According to vdW-DF-C09, a substitutional Ta impurity at the Mn site in Ga4Mn (R-3m) (1 out of 6) has a DOS within ~0.4 eV of EF of 0.361 states/eV per atom, a degree of spin polarisation around EF of 6.45 %, a net magnetic moment of the simulation cell (spin only) of 0.697 μ_B and a largest atomic spin magnetic moment of 0.762 μ_B. According to r2SCAN, a neutral Pt antisite on the Co site in AlCu12PtCo2 (C2/m) (32 atoms per supercell) has a DOS within ~0.4 eV of EF of 0.341 states/eV per atom, a degree of spin polarisation around EF of -11.46 %, a net magnetic moment of the simulation cell (spin only) of 5.818 μ_B and a largest atomic spin magnetic moment of 1.917 μ_B. According to r²SCAN+D3(BJ), ZrSn3Te4S4 (P2/m) has a DOS within ~0.4 eV of EF of 0.236 states/eV per atom. At the r2SCAN level, PtRu2Zr6Si6 (Immm) shows a DOS within ~0.4 eV of EF of 0.558 states/eV per atom and an energy of mixing ΔE_mix (reference states: Zr2RuSi2 and Zr2PtSi2, both in space group Immm) of 5.156 meV per atom. At the HSE06 level, PtTi3C2 (P63/mmc) shows a DOS within ~0.4 eV of EF of 0.403 states/eV per atom. According to HSE06, Ag3Te (Pm-3m) (remark: doubtful) has a DOS within ~0.4 eV of EF of 0.188 states/eV per atom. According to r2SCAN, Re substituting for Co in delafossite PdCoO2 (R-3m) (1 in 7) has a DOS within ~0.4 eV of EF of 0.297 states/eV per atom, a degree of spin polarisation around EF of -11.93 % and a net magnetic moment of the simulation cell (spin only) of 2.367 μ_B. At the MS0 level, Ba5RhAu2 (Pbam) shows a DOS within ~0.4 eV of EF of 0.677 states/eV per atom. At the r2SCAN level, a neutral Pt vacancy (site 3 of 4) in HfPt9Sn2 (P4/mmm) (24-atom cell) (remark: doubtful: the average over energy may be far from the value at the Fermi level itself, and can even change the other way) shows a DOS within ~0.4 eV of EF of 0.326 states/eV per atom. According to SG4, a neutral Ta antisite on the Mo site in MoNb6TaC4 (P3m1) (48 atoms per supercell) has a DOS within ~0.4 eV of EF of 0.454 states/eV per atom. At the rev-vdW-DF2 level, AlB2-type YB2 (P6/mmm) shows a DOS within ~0.4 eV of EF of 0.338 states/eV per atom. According to PBEsol, a neutral Ta monovacancy (site 2 of 2) in TiTa2C3 (P-3m1) (48 atoms per supercell) has a DOS within ~0.4 eV of EF of 0.273 states/eV per atom.